Computed values

[r²SCAN+rVV10] Cu/Cu(111), single adatom at an A-type step with alternating Cu and Ge edge atoms (remark: the added element's arrangement is assumed): shortest distance to an Cu atom at the bottom of the step = 2.36 Å, Bader partial charge at the base of the step = 0.04 e, unsigned Hirshfeld atomic spin moment at the foot of the step = 0.00 μ_B